With ωB97M-V/SMD//B3LYP-D4, we obtain for the aqueous oxidation of the Ge-H bond of Ge(GeH3)F2-H (a cluster model of germanium) by H2O2 (3 further explicit waters, etchant at 1 mol/L, multistep oxidation) (remark: this method missed its lab check; probably too high, as this functional overestimates saddles with a long O-O bond) an electronic energy of the second transition state relative to the separated reactants (H-O forms, Ge-H breaks and O-O breaks) of 76.4 kJ/mol.
With ωB97M-V/SMD//B3LYP-D4, we obtain for the wet chemical oxidation of the Ge-Te bond in GeTe (cluster model GeH<sub>2</sub>(OH)-TeGeH<sub>3</sub>) by aqueous Br<sub>2</sub> (3 further explicit waters, etchant at 1 mol/L, multistep oxidation) (remark: this method missed its lab check; the vibrations don't confirm a saddle) an electronic energy of the second transition state relative to the separated reactants (Ge-O forms, Ge-Te breaks and Br-Br breaks) of -106.2 kJ/mol.